{"formula": "cubic Ca4 O19 Ta6", "sg": "No. 197", "xc": "HSE06", "calculated bandgap energy [eV]": 4.35}
{"formula": "triclinic Ag4 Hg3 Se9 Sn2", "sg": "No. 1", "xc": "r2SCAN+rVV10", "incompressibility [GPa]": 37}
{"formula": "Sr3Zn", "sg": "P4/mmm", "xc": "r2SCAN+rVV10", "crystal density [g/cm³]": 3.32, "energy relative to competing phases [meV per atom]": 16, "E_coh per atom [eV per atom]": 1.96, "density of states at the Fermi level [per eV per atom]": 0.80}
{"formula": "tetragonal Ga1 N5 O14", "sg": "No. 82", "xc": "a fit to the RPA's screening (on r2SCAN's bands)", "range-separation parameter of the model dielectric function [Å⁻¹]": 1.38}
{"formula": "tetragonal Pd1 Si1 Zr4", "sg": "No. 124", "case": "(310)-oriented surface", "xc": "r2SCAN", "surface energy per unit area [J/m^2]": 1.99}
{"formula": "chalcopyrite CdSnP2", "sg": "No. 122", "case": "(102)-oriented surface", "xc": "the study of adsorption in HSE06+D4 (starting from r2SCAN+rVV10's structures)", "energy of adsorption of CO from the D4-corrected HSE06 hybrid functional [eV]": -1.07}
{"formula": "orthorhombic Mg1 O4 S1", "sg": "No. 63", "xc": "r2SCAN+U, scaled to measurement", "photoluminescence (PL) emission energy of divalent manganese from r2SCAN with a Hubbard U correction [eV]": 1.95}
{"formula": "rhombohedral Mg2 S1 Se1", "sg": "No. 160", "xc": "r2SCAN+rVV10", "incompressibility [GPa]": 55}
{"formula": "triclinic C12 Fe4 Ge1 O12 S4", "sg": "No. 2", "xc": "r2SCAN+rVV10", "formation energy from the elements [eV per atom]": -0.67}
{"formula": "cubic Co7 Nb8 O48 Sc1 Sr16", "sg": "No. 225", "case": "(111)-oriented surface, treated as non-magnetic", "xc": "r2SCAN", "surface energy per unit area [J/m^2]": 1.74}
{"formula": "tetragonal Ag4 O4 Si1", "sg": "No. 86", "case": "neutral vacancy on the oxygen sublattice", "xc": "r2SCAN", "vacancy-induced Δμ_tot [μ_B]": 0.00}
{"formula": "SrCu4Si", "sg": "P-6m2", "xc": "r2SCAN", "V/N [Å^3/atom]": 15.9}